DFT results

According to PBEsol on rescaled r²SCAN geometries, a free-standing 1.43 nm thick (111) film of Au (gold) [Fm-3m] ([10-1] transport, 6 ML slab, 300 K) (remark: not checked against measurements) has a ballistic conductance per width G/W at -0.2 eV relative to the Fermi level of 16.5 G₀/nm, a ballistic conductance per width G/W at -0.1 eV relative to the Fermi level of 16.7 G₀/nm, a ballistic conductance per width G/W at +0.1 eV relative to the Fermi level of 17.2 G₀/nm and a ballistic conductance per width G/W at +0.2 eV relative to the Fermi level of 17.5 G₀/nm.
According to LDA, HfO2:La,W (12.5 and 6.25 cat%, respectively) in the monoclinic P21/c phase (zero stress, one Hf26La4W2O64 special quasirandom structure (SQS)) (remark: the monoclinic phase is strongly distorted) has a mean static relative permittivity at constant strain of 24.7, a minimum principal value of the static relative permittivity tensor at fixed strain of 18.2, an ε2^S (static, ε1^S ≤ ε2^S ≤ ε3^S, principal values) of 26.1 and a highest principal static k value at fixed strain of 29.7.
At the RPBE on r²SCAN geometries level, the Re vacancy at the I2 stacking fault on (0001) in Re (rhenium) [P63/mmc] (remark: not checked against measurements; the reference site may not be converged) shows a segregation energy at the site closest to the fault plane (negative = bound) of -0.018 eV and a minimum segregation energy among sites near the fault, negative if attractive of -0.038 eV.
According to PBEsol, Ca2MgPd2 [Immm] (remark: not checked against measurements) has an EPC constant λ of 0.153, an electron–phonon transport coupling parameter λtr for current along a of 0.146, a transport electron-phonon coupling constant λtr along b of 0.157, a c-axis transport electron–phonon coupling constant of 0.144 and an ω_log of 14.0 meV.
According to PBEsol, perovskite-phase SrTiO3 with Y occupying 6 of the Sr sites and Al occupying 6 of the Ti sites in 8 formula units (one quasi-random cell, stress-free, space group Pm) (remark: not checked against measurements) has a lowest zone-centre optical mode frequency (40-atom cell, LO–TO splitting neglected) of 89 cm⁻¹ and a highest optical phonon frequency at q = 0 (40-atom cell, no non-analytical correction) of 774 cm⁻¹.
According to B3LYP-D4/C-PCM, the first intermediate in the aqueous cleavage of the Ge-O bond of GeCl(OH)2-OGeH3 (a cluster model of GeO2) by F⁻ (3 further explicit waters, etchant at 1 mol/L, associative path; at this point: adduct) has a Ge(central)–O(leaving) bond length of 1.781 Å, a Ge–F bond distance (new bond) of 1.843 Å and a ∠(new bond, bond to LG) of 92 deg.
At the r²SCAN level, tetragonal (P42/nmc) HfO2 doped with 3.12 at.% Te (cation basis) (zero stress, one Hf31TeO64 special quasirandom structure (SQS)) (remark: not checked against measurements; the tetragonal cell has distorted in this method) shows a smallest pseudocubic lattice constant of 5.075 Å, an intermediate pseudocubic lattice constant of 5.106 Å and a largest of the three pseudocubic cell lengths of 5.203 Å.
According to RPBE-D3//r²SCAN+rVV10, SOCl2 adsorbed on silicon (100)-(2×1) terminated with one Cl per dimer atom (associative (non-dissociative) adsorption at 0.85 nm⁻²) (remark: not checked against measurements; at best metastable, as a reacted form is lower in r2SCAN+rVV10) has an Ead (negative values indicate attraction to the surface) of -0.25 eV.
At the r²SCAN+rVV10 level, the etch step (*Si)2(*SiH)GeF + HF(g) → (*Si)2GeF2 + *SiH2 (HF breaking the Ge-Si dimer bond) on 2×1-reconstructed Si0.5Ge0.5(100) surface, one H per dimer atom (Ge site, starting bonds (Å): F 1.76, Si 2.40, Si 2.41, Si 2.45, cell 1.22 nm²) (remark: one random arrangement of the alloy) shows a zero-point correction to the activation barrier from the adsorbed state of -0.10 eV, a zero-point energy correction to the transition-state energy, relative to the separated reactants of -0.02 eV, a zero-point vibrational energy correction to the adsorption energy before reaction of 0.08 eV and a zero-point correction to ΔEr, infinitely separated reactants to product of 0.02 eV.
According to scalar-relativistic PBE0, an isolated pair of neutral He and Tc atoms (lowest electronic state found, head-on collision, by centre-of-mass energy) (remark: not checked against measurements) has a r_min(E = 1000 eV) of 0.2652 Å and a r_min(E = 3000 eV) of 0.1491 Å.
According to rev-vdW-DF2, the reaction AlCl3* → AlCl2* + Cl* on Al/Co-terminated CoAl(110) (remark: this method puts whole depositions too far uphill) has a reaction energy relative to isolated adsorbed species, without coadsorbate interactions of -0.40 eV.
According to r²SCAN+rVV10, Be-substituted polar orthorhombic ZrO2 with Be on 3.12% of cation sites and 1.56% of the O sites vacant to compensate it ((111) film, +2% biaxial strain, one Zr31BeO63 SQS) (remark: not checked against measurements) has a theoretical bandgap (counting any defect levels) of 4.16 eV.
At the DD-PBE0 level, interstitial F in a non-crystalline In-Ga-Zn mixed oxide (In:Ga:Zn = 2:2:1 by moles of metal) (fluoride site in the -1 state, F–cation distances 1.96 Å (Zn) and 2.10 Å (In), EF at the CB edge, ref. ½F2) (remark: a learned potential made the glass; not checked against measurements; one site in one model) shows an E_form, charge state -1 of -3.83 eV.
At the r²SCAN level, Sn-doped SiGe (F-43m, 8.7×10²⁰ cm⁻³, 3.7% of Ge sites substituted) (neutral dopants arranged periodically in an ordered alloy, fixed undoped r2SCAN cell, without spin-orbit interaction) (remark: not checked against measurements) shows an undoped-host L-valley offset EL − Ec of 0.421 eV and a shift of the L-point conduction band valley relative to EC after doping of 0.015 eV.
According to detailed balance with unit sticking on rev-vdW-DF2, SiCl2I2* on Si-terminated TiSi2(021) (C49 phase, cell with a < c < b) (remark: this method missed its lab check on binding energies) has a log10 of the thermal desorption rate constant k_des in s⁻¹ at 200 °C of 10.8, a log10 of the thermal desorption rate constant k_des in s⁻¹ at 300 °C of 11.8 and a log10 of the thermal desorption rate constant k_des in s⁻¹ at 400 °C of 12.4.
At the RPBE level, Cl substituting for Co at the coincidence interface of Si-terminated CoSi2(111) with Ta-terminated WC-type TaN(0001) (1 solute per 0.86 nm², 7:12 surface unit cell match, twist angle 10.9°, TaN strain -2.2% and -2.2%) (remark: the same calculation in r2SCAN missed its lab check; an idealized interface, with no sites tried inside the TaN; the conductor would break within itself first) shows a Rice-Wang embrittlement energy per solute atom, signed negative for embrittlers and positive for cohesion enhancers, solute ending up on the CoSi2 fracture surface of -3.25 eV.